First-principles data

scalar-relativistic ωB97M-V run on P–P pair (neutral atoms, isolated), zero of energy at infinitely separated atoms, lowest electronic state obtained (remark: not checked against measurements) finished: energy relative to the separated atoms at R = 0.9 Å = 91.28 eV, energy relative to the separated atoms at R = 1 Å = 61.06 eV, energy relative to the separated atoms at R = 1.1 Å = 39.22 eV, energy relative to the separated atoms at R = 1.2 Å = 23.26 eV, energy relative to the separated atoms at R = 1.3 Å = 12.08 eV, energy relative to the separated atoms at R = 1.4 Å = 4.640 eV
scalar-relativistic ωB97M-V run on isolated H⁰–Te⁰ atom pair, zero of energy at infinitely separated atoms, lowest electronic state obtained (remark: not checked against measurements) finished: energy relative to the separated atoms at R = 0.6 Å = 73.22 eV, energy relative to the separated atoms at R = 0.7 Å = 44.82 eV, energy relative to the separated atoms at R = 0.8 Å = 27.25 eV, energy relative to the separated atoms at R = 0.9 Å = 15.91 eV, energy relative to the separated atoms at R = 1 Å = 8.546 eV, energy relative to the separated atoms at R = 1.1 Å = 3.800 eV
scalar-relativistic CCSD(T) run on isolated Ni⁰–Mo⁰ atom pair, zero of energy at infinitely separated atoms, lowest electronic state obtained (remark: not checked against measurements; less sure, as one determinant describes the pair poorly) finished: energy relative to the separated atoms at R = 0.9 Å = 178.6 eV, energy relative to the separated atoms at R = 1 Å = 107.4 eV, energy relative to the separated atoms at R = 1.1 Å = 65.02 eV, energy relative to the separated atoms at R = 1.2 Å = 39.12 eV, energy relative to the separated atoms at R = 1.3 Å = 23.22 eV, energy relative to the separated atoms at R = 1.6 Å = 4.029 eV
scalar-relativistic ωB97M-V run on isolated Sn⁰–Cs⁰ atom pair, zero of energy at infinitely separated atoms, lowest electronic state obtained (remark: not checked against measurements) finished: energy relative to the separated atoms at R = 0.8 Å = 778.7 eV, energy relative to the separated atoms at R = 0.9 Å = 496.6 eV, energy relative to the separated atoms at R = 1 Å = 319.3 eV, energy relative to the separated atoms at R = 1.1 Å = 210.0 eV, energy relative to the separated atoms at R = 1.2 Å = 142.0 eV, energy relative to the separated atoms at R = 1.3 Å = 98.27 eV
scalar-relativistic r²SCAN run on isolated Ar⁰–Ca⁰ atom pair, zero of energy at infinitely separated atoms, lowest electronic state obtained (remark: not checked against measurements) finished: energy relative to the separated atoms at R = 3 Å = 0.235 eV, energy relative to the separated atoms at R = 3.25 Å = 0.158 eV, energy relative to the separated atoms at R = 3.5 Å = 0.104 eV, energy relative to the separated atoms at R = 3.75 Å = 0.064 eV, energy relative to the separated atoms at R = 4 Å = 0.036 eV
scalar-relativistic PBE0 run on isolated Cs⁰–Bi⁰ atom pair, zero of energy at infinitely separated atoms, lowest electronic state obtained (remark: not checked against measurements) finished: energy relative to the separated atoms at R = 0.9 Å = 629.6 eV, energy relative to the separated atoms at R = 1 Å = 404.8 eV, energy relative to the separated atoms at R = 1.1 Å = 266.0 eV
scalar-relativistic Hartree-Fock run on an isolated pair of neutral Sb and Pt atoms, lowest electronic state found, relative to the separate atoms (remark: not checked against measurements; lacks spin-orbit coupling, which matters here) finished: energy relative to the separated atoms at R = 2 Å = 2.676 eV, energy relative to the separated atoms at R = 2.2 Å = 0.322 eV
scalar-relativistic PBE0 run on an isolated pair of neutral I and Ta atoms, lowest electronic state found, relative to the separate atoms (remark: not checked against measurements) finished: energy relative to the separated atoms at R = 0.4 Å = 8364.6 eV, energy relative to the separated atoms at R = 0.45 Å = 5772.4 eV, energy relative to the separated atoms at R = 0.5 Å = 4117.0 eV, energy relative to the separated atoms at R = 0.6 Å = 2249.2 eV, energy relative to the separated atoms at R = 0.7 Å = 1285.4 eV, energy relative to the separated atoms at R = 0.8 Å = 760.7 eV
scalar-relativistic ωB97M-V run on isolated Al⁰–Ar⁰ atom pair, zero of energy at infinitely separated atoms, lowest electronic state obtained (remark: not checked against measurements) finished: energy relative to the separated atoms at R = 0.9 Å = 107.0 eV, energy relative to the separated atoms at R = 1 Å = 75.53 eV, energy relative to the separated atoms at R = 1.1 Å = 52.33 eV, energy relative to the separated atoms at R = 1.2 Å = 35.62 eV, energy relative to the separated atoms at R = 1.3 Å = 24.08 eV, energy relative to the separated atoms at R = 1.4 Å = 16.32 eV
scalar-relativistic CCSD(T) run on isolated Ar⁰–Ti⁰ atom pair, zero of energy at infinitely separated atoms, lowest electronic state obtained (remark: not checked against measurements) finished: energy relative to the separated atoms at R = 0.2 Å = 7685.8 eV, energy relative to the separated atoms at R = 0.25 Å = 4938.8 eV, energy relative to the separated atoms at R = 0.3 Å = 3255.8 eV, energy relative to the separated atoms at R = 0.35 Å = 2227.0 eV, energy relative to the separated atoms at R = 0.4 Å = 1582.4 eV, energy relative to the separated atoms at R = 0.45 Å = 1153.2 eV
scalar-relativistic r²SCAN run on isolated Mg⁰–Hg⁰ atom pair, zero of energy at infinitely separated atoms, lowest electronic state obtained (remark: not checked against measurements) finished: energy relative to the separated atoms at R = 1.2 Å = 53.72 eV, energy relative to the separated atoms at R = 1.3 Å = 35.95 eV, energy relative to the separated atoms at R = 1.4 Å = 24.50 eV, energy relative to the separated atoms at R = 1.5 Å = 16.96 eV, energy relative to the separated atoms at R = 1.6 Å = 11.83 eV, energy relative to the separated atoms at R = 1.8 Å = 5.787 eV
scalar-relativistic MP2 run on isolated Ar⁰–Pt⁰ atom pair, zero of energy at infinitely separated atoms, lowest electronic state obtained (remark: not checked against measurements) finished: energy relative to the separated atoms at R = 0.9 Å = 228.5 eV
scalar-relativistic PBE0 run on an isolated pair of neutral Cl and Ir atoms, lowest electronic state found, relative to the separate atoms (remark: not checked against measurements; lacks spin-orbit coupling, which matters here) finished: energy relative to the separated atoms at R = 1.6 Å = 3.305 eV, energy relative to the separated atoms at R = 1.8 Å = -1.656 eV, energy relative to the separated atoms at R = 2 Å = -3.214 eV
scalar-relativistic LDA run on isolated Sc⁰–Ta⁰ atom pair, zero of energy at infinitely separated atoms, lowest electronic state obtained (remark: not checked against measurements; lacks spin-orbit coupling, which matters here) finished: energy relative to the separated atoms at R = 1 Å = 129.6 eV, energy relative to the separated atoms at R = 1.1 Å = 79.96 eV, energy relative to the separated atoms at R = 1.2 Å = 49.30 eV, energy relative to the separated atoms at R = 1.3 Å = 29.08 eV, energy relative to the separated atoms at R = 1.4 Å = 16.09 eV, energy relative to the separated atoms at R = 1.5 Å = 7.877 eV
scalar-relativistic MP2 run on isolated P⁰–Zr⁰ atom pair, zero of energy at infinitely separated atoms, lowest electronic state obtained (remark: not checked against measurements) finished: energy relative to the separated atoms at R = 2 Å = -3.581 eV
scalar-relativistic MP2 run on an isolated pair of neutral Al and Xe atoms, lowest electronic state found, relative to the separate atoms (remark: not checked against measurements) finished: energy relative to the separated atoms at R = 2 Å = 4.824 eV, energy relative to the separated atoms at R = 2.2 Å = 2.545 eV, energy relative to the separated atoms at R = 2.4 Å = 1.355 eV, energy relative to the separated atoms at R = 2.6 Å = 0.713 eV, energy relative to the separated atoms at R = 2.8 Å = 0.358 eV, energy relative to the separated atoms at R = 3 Å = 0.160 eV
scalar-relativistic MP2 run on isolated Co⁰–La⁰ atom pair, zero of energy at infinitely separated atoms, lowest electronic state obtained (remark: not checked against measurements; less sure, as one determinant describes the pair poorly; far from CCSD(T), as second order isn't enough) finished: energy relative to the separated atoms at R = 1.3 Å = 23.72 eV, energy relative to the separated atoms at R = 1.4 Å = 10.81 eV, energy relative to the separated atoms at R = 1.5 Å = 2.630 eV, energy relative to the separated atoms at R = 1.6 Å = -2.416 eV, energy relative to the separated atoms at R = 1.8 Å = -6.985 eV, energy relative to the separated atoms at R = 2 Å = -6.836 eV
scalar-relativistic PBE0 run on isolated B⁰–Lu⁰ atom pair, zero of energy at infinitely separated atoms, lowest electronic state obtained (remark: not checked against measurements) finished: energy relative to the separated atoms at R = 0.45 Å = 761.5 eV, energy relative to the separated atoms at R = 0.5 Å = 553.0 eV, energy relative to the separated atoms at R = 0.6 Å = 310.1 eV, energy relative to the separated atoms at R = 0.7 Å = 182.5 eV, energy relative to the separated atoms at R = 0.8 Å = 108.7 eV, energy relative to the separated atoms at R = 0.9 Å = 64.74 eV
scalar-relativistic r²SCAN run on isolated Ca⁰–Se⁰ atom pair, zero of energy at infinitely separated atoms, lowest electronic state obtained (remark: not checked against measurements) finished: energy relative to the separated atoms at R = 0.25 Å = 7494.1 eV, energy relative to the separated atoms at R = 0.3 Å = 4872.7 eV, energy relative to the separated atoms at R = 0.35 Å = 3355.6 eV, energy relative to the separated atoms at R = 0.4 Å = 2412.9 eV, energy relative to the separated atoms at R = 0.45 Å = 1728.3 eV, energy relative to the separated atoms at R = 0.5 Å = 1240.7 eV
scalar-relativistic CCSD(T) run on isolated Sc⁰–Os⁰ atom pair, zero of energy at infinitely separated atoms, lowest electronic state obtained (remark: not checked against measurements; lacks spin-orbit coupling, which matters here) finished: energy relative to the separated atoms at R = 1.6 Å = 1.277 eV, energy relative to the separated atoms at R = 1.8 Å = -2.227 eV
scalar-relativistic LDA run on isolated N⁰–Nb⁰ atom pair, zero of energy at infinitely separated atoms, lowest electronic state obtained (remark: not checked against measurements) finished: energy relative to the separated atoms at R = 0.45 Å = 808.5 eV, energy relative to the separated atoms at R = 0.5 Å = 599.8 eV, energy relative to the separated atoms at R = 0.6 Å = 343.3 eV, energy relative to the separated atoms at R = 0.7 Å = 196.6 eV, energy relative to the separated atoms at R = 0.8 Å = 109.7 eV, energy relative to the separated atoms at R = 0.9 Å = 59.15 eV
scalar-relativistic PBE0 run on isolated Se⁰–Sb⁰ atom pair, zero of energy at infinitely separated atoms, lowest electronic state obtained (remark: not checked against measurements) finished: energy relative to the separated atoms at R = 0.7 Å = 854.5 eV, energy relative to the separated atoms at R = 0.8 Å = 521.3 eV, energy relative to the separated atoms at R = 0.9 Å = 318.9 eV, energy relative to the separated atoms at R = 1 Å = 199.6 eV, energy relative to the separated atoms at R = 1.1 Å = 128.4 eV, energy relative to the separated atoms at R = 1.2 Å = 84.20 eV
scalar-relativistic Hartree-Fock run on isolated La⁰–W⁰ atom pair, zero of energy at infinitely separated atoms, lowest electronic state obtained (remark: not checked against measurements) finished: energy relative to the separated atoms at R = 0.4 Å = 8760.4 eV, energy relative to the separated atoms at R = 0.45 Å = 6063.2 eV, energy relative to the separated atoms at R = 0.5 Å = 4349.2 eV, energy relative to the separated atoms at R = 0.6 Å = 2394.0 eV, energy relative to the separated atoms at R = 0.7 Å = 1375.8 eV, energy relative to the separated atoms at R = 0.8 Å = 820.8 eV
scalar-relativistic r²SCAN run on isolated Ca⁰–Sr⁰ atom pair, zero of energy at infinitely separated atoms, lowest electronic state obtained (remark: not checked against measurements) finished: energy relative to the separated atoms at R = 0.6 Å = 793.9 eV, energy relative to the separated atoms at R = 0.7 Å = 498.6 eV, energy relative to the separated atoms at R = 0.8 Å = 322.9 eV, energy relative to the separated atoms at R = 0.9 Å = 211.5 eV, energy relative to the separated atoms at R = 1 Å = 140.7 eV, energy relative to the separated atoms at R = 1.1 Å = 96.62 eV